Q: What does r2SCAN+U give for Pb₂Pu₂O₇ (lead plutonium oxide) (space group Cm, #8)?
A: The formation energy relative to the convex hull is 142 meV atom⁻¹ and the density ρ is 9.35 g cm⁻³.

Task: estimate the r2SCAN+SOC result for NH4Cl (space group P63mc).
Answer: spin-orbit-induced spin splitting in the valence band 0.00 meV and CB spin splitting 0.00 meV

Q: What does r2SCAN+rVV10 give for Cl₄H₁₃N₅O₂RuZn (space group Cmc2₁, #36)?
A: The nitrogen 2p occupation number per atom is 3.9, the DOS-weighted average of E − E_VBM over occupied N 2p states is -5.78 eV, the hydrogen 1s occupation number per atom is 0.4, the DOS-weighted average of E − E_VBM over occupied H 1s states is -6.55 eV, the chlorine 3p occupation number per atom is 5.7 and the DOS-weighted average of E − E_VBM over occupied Cl 3p states is -1.45 eV.

Q: What does DFT (r2SCAN) give for TaMnCo (space group Imma)?
A: The Ta-site μ_spin magnitude (incl. SOC) is 0.41 μ_B, the Mn-site μ_spin magnitude (incl. SOC) is 2.55 μ_B, the Co-site μ_spin magnitude (incl. SOC) is 1.35 μ_B and the total spin magnetic moment with spin-orbit coupling is 3.23 μB per formula unit.

Task: estimate the DFT (r2SCAN) result for SrPd₁₂P₆ (strontium palladium phosphide) (space group R-3m, #166).
Answer: spectral reflectance R(λ) at 450 nm 39 %, spectral reflectance R(λ) at 550 nm 42 %, spectral reflectance R(λ) at 633 nm 50 % and spectral reflectance R(λ) at 650 nm 51 %

Task: estimate the DFT (r2SCAN) result for the Ba-Mg-Ag compound Ba₂Mg₃Ag (space group R-3m, #166).
Answer: elastic tensor component C11 35.5 GPa, elastic tensor component C12 19.5 GPa, elastic tensor component C13 19.2 GPa, elastic tensor component C33 39.0 GPa, elastic tensor component C44 13.3 GPa and elastic tensor component C14 0.5 GPa

Task: estimate the r2SCAN+U+rVV10 result for Rb₂NiCl₆ (rubidium nickel chloride) (space group Fm-3m, #225).
Answer: dE_g/dP -80.6 meV/GPa, calculated bandgap volume deformation potential α_V 1.59 eV, calculated a_V (lowest direct gap) 1.51 eV and bulk modulus 19.7 GPa

Q: What does DFT (r2SCAN) give for Sc6HfIn (space group P4/mmm)?
A: The ΔE_f is -0.12 eV per atom.

Task: estimate the r2SCAN+rVV10 shifted to the HSE06 gap result for Ga2HfCl6 (space group P-31m).
Answer: n_o(589 nm) 2.15 and refractive index along the c axis at 589 nm 1.92

Task: estimate the DFT (r2SCAN) result for the Mo-Pt-Ag compound MoPt₆Ag (space group P4/mmm, #123).
Answer: molybdenum 4d occupation number per atom 5.0, occupied Mo 4d band center relative to the Fermi level -3.65 eV, platinum 5d occupation number per atom 8.9, occupied Pt 5d band center relative to the Fermi level -3.56 eV, silver 4d occupation number per atom 9.8 and occupied Ag 4d band center relative to the Fermi level -4.35 eV

Task: estimate the DFT (r2SCAN) result for the Sr-Y-Ga compound SrY₂Ga₆ (space group P6/mmm, #191).
Answer: Sr 4d contribution to N(E_F) in states per eV per Sr atom 0.46, Y 4d contribution to N(E_F) in states per eV per Y atom 0.76, Ga 4s contribution to N(E_F) in states per eV per Ga atom 0.017 and Ga 4p contribution to N(E_F) in states per eV per Ga atom 0.22

Q: What does DFT (r2SCAN) give for BiCm₃Ru₄O₁₄ (space group C2, #5)?
A: The electric field gradient V_zz at Bi is 12.0 ×10²¹ V/m², the bismuth electric field gradient (EFG) asymmetry parameter is 0.83, the Bi quadrupolar coupling constant C_Q (absolute value) is 123 MHz and the Bi NQR frequency ν_NQR (highest line) is 19.3 MHz.

Q: What does DFT (r2SCAN) give for the La-Au-Al compound La₈Au₂Al (space group Imm2, #44)?
A: The mean atoms-in-molecules (AIM) charge on La is 0.74 e, the mean atoms-in-molecules (AIM) charge on Au is -2.10 e and the mean atoms-in-molecules (AIM) charge on Al is -1.75 e.

Task: estimate the r2SCAN+rVV10 result for Mo₂NbSe₄Te₂ (space group P3m1, #156).
Answer: net spin moment 0.09 μB/atom

Task: estimate the DFT (r2SCAN) result for the Ni-Rh-Pt compound Ni₂Rh₃Pt₈ (space group P-1, #2).
Answer: mean atoms-in-molecules (AIM) charge on Ni 0.49 e, mean atoms-in-molecules (AIM) charge on Rh 0.17 e and mean atoms-in-molecules (AIM) charge on Pt -0.19 e

Task: estimate the DFT (r2SCAN) result for Ti₂Nb₄Ge₅ (titanium niobium germanide) (space group Ibam, #72).
Answer: ε_1 at 633 nm 6.9 and imaginary part of the relative permittivity at 633 nm 20